α-Al2O3 (R-3c), La on Al's site next to Si on Al's site, in its lowest form at each charge by HSE (remark: not checked against measurements) -> E_f(strained) − E_f(unstrained) for q = -1 at E_F = E_VBM, hydrostatic ΔV/V_0 = -1.5% 683 meV, E_f(strained) − E_f(unstrained) for q = -1 at E_F = E_VBM, hydrostatic ΔV/V_0 = +1.5% -681 meV, change in defect formation energy at -2% biaxial strain in the (001) plane for charge state -1, with the Fermi level at the VBM 1631 meV, change in defect formation energy at +2% biaxial strain in the (001) plane for charge state -1, with the Fermi level at the VBM -1845 meV, E_form(ε = -1%) − E_form(ε = 0), uniaxial σ ∥ [100], q = -1, E_F = E_V, lowest-energy orientation 246 meV, E_form(ε = +1%) − E_form(ε = 0), uniaxial σ ∥ [100], q = -1, E_F = E_V, lowest-energy orientation -358 meV
amorphous HfO2 with 6.7 OH per nm², surface Hf atom (bonded to 6 O, and to F of the adsorbate; 3.3 Å below the adsorbate-free surface's top heavy atom) beside intact adsorbed SF4, coverage 0.84 per nm² by r²SCAN ΔSCF on r²SCAN+rVV10 geometries (remark: its lab check passed, but had no case like this; one small patch, and a learned potential made the glass; its calibration, in a metal, may not carry over; less sure for a transition metal in a compound) -> Hf 4f7/2 core-level binding energy (CLBE, from the surface's pre-adsorption vacuum level, aligned to one measured peak) 20.87 eV
V_O near the a-HfO2/1L-WS2 interface, 2.2 Å into the amorphous HfO2 from interface 2, at a site bonded to 3 Hf, Fermi level at the VBM of monolayer WS2, against O2 molecules by HISS (remark: one site in one model; a lower structure may be missing; not checked against measurements) -> formation energy of the defect with charge q = +2 -0.10 eV
TiO2(001) (anatase, hydroxylated, terminal OH at 4.7 nm⁻²), F atom (bonded to Cl) of intact adsorbed ClF3, coverage 0.78 per nm² by PBEsol ΔSCF on r²SCAN+rVV10 geometries (remark: its lab check passed, but had no case like this; the real surface's full reconstruction is left out; partly dissociated, with a bond stretched by over 18%; less sure, as electrons probably drifted into a level that the hole pulls down) -> F 1s core-level binding energy (CLBE, from the surface's pre-adsorption vacuum level, aligned to one measured peak) 689.53 eV
In-Ga-Zn oxide (amorphous, 2:1:3 metal atomic ratio), O atom (bonded to 3 In and 1 Zn; 3.15 Å from the defect) at an O vacancy (charge 0; the missing O was bonded to 2 In and 1 Zn; nearest metals In at 2.0 Å, Zn at 2.3 Å, In at 2.6 Å, Zn at 2.6 Å and In at 3.0 Å) by r²SCAN (remark: such values missed their lab check; a learned potential made the glass; it may ionize in a larger cell) -> NQCC C_Q for ¹⁷O 2.91 MHz, asymmetry parameter η of the electric field gradient tensor 0.61
H-capped (001) face of silicon with 2×1 periodicity, band of the Si-H stretch of SiH bonded to two Si and Sn (one mode per cell) at the reacting site before the step H* + H* → H2(g) (at neighbouring atoms of two dimers in one row (Si-H and Sn-H)), 2.4 nm² cell by rev-vdW-DF2 -> harmonic frequency ω 2083 cm^-1
4H-silicon carbide, Au dopant on a Si site, 4H polytype, charge 0, spin 3/2, on the hexagonal site of Si, about C3v symmetry, nucleus: C with 4 Si at 1.88 to 1.89 Å, 4.77 Å from the atom with the most spin, mean of 3 alike by DD-PBE0 on HSE06 geometries -> ¹³C Fermi contact term a 4.85 MHz, anisotropic ¹³C HFC A_aniso (A∥ = A_iso + 2A_aniso) 1.27 MHz, local spin population from Voronoi analysis 0.034 electrons
molybdenum disilicide (I4/mmm, No. 139), Cl interstitial, another low site, Cl takes a site of Si and pushes that atom out, Cl next to 5 Mo and 5 Si, host Si displaced off the lattice sites, 0.22 Å from the nearest ideal Si site by r²SCAN -> partial charge on chlorine from Bader analysis -0.73 e, QTAIM atomic basin volume of Cl 15.2 Å^3
molybdenite (molybdenum disulfide) (P63/mmc, No. 194), Mg interstitial by HSE (remark: a lower state may be missing; a less sure level; may be too deep; a charge may not be stable; this method missed its lab check) -> trap depth E_c − E_t (2+/+) 0.31 eV, trap depth E_c − E_t (+/0) 0.16 eV
F-covered Ta(110) (7.3 F atoms per nm² on the terrace), etch step *TaF3 + *F → TaF4(g) (the Ta is an adatom, and takes F from the terrace), 1.23 nm² cell by RPBE//r²SCAN+rVV10 (remark: not checked against measurements; the open-shell product is less sure) -> E_a,overall (largest rise from any state to a later one, incl. desorption) 1.40 eV
the reaction CH3CH2OH* → CH3CH2O* + H* on Ru(0001) precovered with 2.0 CH2CHCHCH2 per nm², 1.02 nm² cell by r²SCAN+rVV10//rev-vdW-DF2 (remark: not checked against measurements) -> ΔE_rxn (species adsorbed separately) -0.80 eV
diffusion of the pair of substitutional As and a vacancy on Si sites along the Σ11 (113)[1-10] symmetric tilt grain boundary in fluorite NiSi2 by RPBE (remark: not checked against measurements) -> segregation energy relative to the same defect in bulk NiSi2 (negative = favourable) -0.94 eV
wurtzite AlN (P63mc), Ni on Al's site, charge 0, spin 3/2, about C3v symmetry, nucleus: Ni with 4 N at 1.93 to 1.95 Å, part of the defect and with the most spin by HSE (remark: not checked against measurements) -> eQV_zz/h for ⁶¹Ni -4.56 MHz, η_Q 0.00
P at an Ni site in a-Ni50Zr50, mean over sites by PBEsol on r²SCAN geometries (remark: not checked against measurements; a learned potential made the glass; only 2 sites gave a value) -> formation energy of the substitutional atom, bulk P and Ni references -2.08 eV
distorted, bare (100) slab of cubic TaN, Cl atom (in Cl2In; bonded to In, and to Ta of the surface; one of 2 alike) of reacted InCl3 (split into Cl2In (on Ta) and Cl (on Ta)), coverage 0.65 per nm² by r²SCAN+rVV10 (remark: the thin slab distorts; the surface is metastable, as it has a lower form; other products may be lower) -> interatomic distance between bonded Cl and In atoms 2.80 Å, r(Cl_ads–Ta_surf) 2.46 Å, height z (z = 0 at the top heavy atom of the adsorbate-free surface) 1.9 Å
gallium arsenide (F-43m, No. 216), Si_As at the As core of the perfect 60° dislocation, Burgers vector 1/2⟨110⟩, line along ⟨110⟩, glide plane (111), core structure: glide set, with a 5/7 ring and a single period, one defect per 16.0 Å of line by r²SCAN -> nearest-neighbour distance of Si in the bulk, charge state -1 2.37 Å, Löwdin charge of Si in the bulk, charge state -1 -0.07 e
TiSi2 (Fddd), randomly placed Re atoms on Ti sites, 2.9 per 100 lattice sites, or 9% of the Ti sites, atoms at rest, averaged over directions by PBEsol + Kubo-Greenwood (remark: the extrapolation to zero broadening is over 20% unsure) -> residual (zero-temperature) resistivity 42.0 μΩ·cm, ρ_res/c (c = defect concentration) 15 μΩ cm per % of sites
copper (Fm-3m, No. 225), Sc solute substituting for Cu at the 60° dislocation with Burgers vector 1/2⟨110⟩, Burgers vector 1/2⟨110⟩, line along ⟨110⟩, glide plane (111), one defect per 7.6 Å of line by GGA-PBEsol -> distance between Sc and its closest neighboring atom in the bulk 2.56 Å, Löwdin charge of Sc in the bulk -0.18 e
a shorted capacitor of tetragonal (P4mm) BaTiO3 (001) between Pt(001) electrodes, 17 cation planes thick, ending in BaO, fcc Pt strained to fit the film, abrupt single-domain model, with Sr in place of all the outermost cations at its top interface, polarized toward the top interface by TASK on r²SCAN+rVV10 geometries (remark: not checked against measurements) -> change in electron barrier height at the top interface relative to the stoichiometric interface -0.52 eV
orthorhombic Pmc2₁ MgZnO2 with F at 1.3×10²¹ cm⁻³ on 3.12% of O sites, ordered alloy, periodic array of neutral dopants, site beside 2 Mg and 2 Zn, at the undoped r2SCAN lattice, site symmetry m, no spin-orbit coupling by LAK on r²SCAN geometries (remark: not checked against measurements; another form is close in energy, and other methods may prefer it) -> free electrons per dopant 1
Zn3MgSe4 (P-43m, No. 215), Cu dopant on a Mg site, an ordered alloy by HSE -> nearest-neighbour Cu–Se distance, charge state +1 2.38 Å, off-center displacement of Cu (charge state +1) 0.12 Å, nearest-neighbour Cu–Se distance, charge state 0 2.42 Å, off-center displacement of Cu (charge state 0) 0.01 Å, nearest-neighbour Cu–Se distance, charge state -1 2.43 Å, off-center displacement of Cu (charge state -1) 0.00 Å
aniline adsorbed on fluorinated bixbyite Y2O3(111), with 9.3 F per nm², coverage 0.52 per nm², intact by r²SCAN+rVV10 (remark: one of several forms of this termination) -> net QTAIM charge of the adsorbate 0.08 e, adsorbate-induced shift of the vacuum level -0.40 eV
ZrSi2 (Cmcm), Co on Zr's site by r²SCAN (remark: not checked against measurements) -> solution energy of Co relative to bulk Co and bulk Zr 3.20 eV
bare Rh(111) surface, surface Rh atom (bonded to 9 Rh, and to W of the adsorbate; 0.1 Å above the adsorbate-free surface's top heavy atom) beside the adsorbed product of the step WCl5 → WCl4* + Cl*, coverage 1.01 per nm² by RPBE ΔSCF on r²SCAN+rVV10 geometries (remark: its lab check passed, but had no case like this; the product may have lower forms) -> Rh 3d5/2 binding energy (referenced to the Fermi level, calibrated to one measured line) 307.54 eV, ΔBE(Rh 3d5/2) vs. the substrate peak 0.32 eV
gaseous Ni(OH)(dmamp)⁺, doublet, cation of: (1-dimethylamino-2-methyl-2-propoxo)(hydroxo)nickel by ωB97X-D3(BJ) -> zero-point energy E_ZP 5.918 eV
titanium nitride (Fm-3m, No. 225), close-packed step with a square microfacet (A-step) on the Ti termination of the (111) surface, unreconstructed, one layer high, from the vicinal (223) surface with terraces 12.0 Å wide, lowest-energy edge termination in PBEsol at midway chemical potentials, whose least coordinated atom is N with 3 neighbours, with 1.3 more N atoms per period than the crystal and its terraces would have by LDA on rescaled PBEsol geometries (remark: such dipoles came out smaller than the few measured ones) -> electric dipole moment of one repeat length of step (positive for work function change ΔΦ < 0) 0.289 D
the aqueous cleavage of the Si-Ge bond of SiH2(GeH3)-GeH3 (a cluster model of SiGe) by water, 1 further explicit water, in pure water, direct path with no adduct by DLPNO-CCSD(T)/CBS//B3LYP-D4 plus ωB97M-V/SMD solvation (remark: this method missed its lab check) -> G_rel of the reactant complex (RC) at 25 °C, with the infinitely separated reactants set to zero 22.6 kJ mol⁻¹, free-energy barrier from the separated reactants for Si–O bond formation and Si–Ge bond cleavage with hydrogen transfer at 25 °C 153.9 kJ mol⁻¹, Gibbs free energy of the product complex relative to the separated reactants at 25 °C -26.3 kJ mol⁻¹
otherwise unpassivated GaSb(110) surface, reaction AsH2C(CH3)3(g) + CH3* → AsHC(CH3)3* + CH4(g) (exchange with a surface group; the molecule's H atom bonds to the surface group's C atom, and the rest of the molecule stays on the surface) at a surface Ga atom, a neighbouring Sb bears H, 1.58 nm² cell by RPBE//r²SCAN+rVV10 (remark: not checked against measurements) -> E_a (relative to the adsorbed state) 1.30 eV, E_TS − E(separated reactants) 1.24 eV, E_b,rev referenced to the adsorbed products 1.60 eV
interstitial Rh in H-free amorphous SiOC at 9% C, charge +2, Fermi level at mid-gap, mean over cells' lowest sites by DD-PBE0 on r²SCAN geometries (remark: not checked against measurements; the glass is a bond-switching model; this method may prefer other sites) -> incorporation energy relative to an isolated Rh atom 0.62 eV
hafnium silicate (I41/amd, No. 141), defect pair of a Ti dopant on a Hf site and a F dopant on an O site, charge +1, atom: Ti with 7 O at 1.94 to 2.27 Å, part of the defect by r²SCAN -> ground-state Bader charge of Ti 2.40 e
Hg substituting for Al at the Σ9 (221)[1-10] symmetric tilt grain boundary in fcc Al, one Hg atom per 0.48 nm² of boundary, pulled along its normal at 0 K with the lateral lattice held, 80-site bicrystal 5.6 Å across at its narrowest with boundaries 14 Å apart, strain counted from the clean bicrystal's length by r²SCAN (remark: not fully relaxed) -> radius of the largest cavity at a strain of 27%, from its centre to the nearest nucleus 3.8 Å, maximum relative lateral slip of neighbor atoms at 27% strain 4.5 Å
the aqueous cleavage of the Si-O bond of SiF3-OSiH3 (a cluster model of SiO2) by water (helped by acetic acid), 3 further explicit waters, etchant at 1 mol/L, associative path by r²SCAN-D4/SMD//B3LYP-D4 (remark: this method missed its lab check) -> free energy of the Si–O bond-breaking transition state TS4 relative to the isolated reactants at 25 °C 25.2 kJ mol⁻¹, Gibbs free energy of the product complex relative to the separated reactants at 25 °C 15.7 kJ mol⁻¹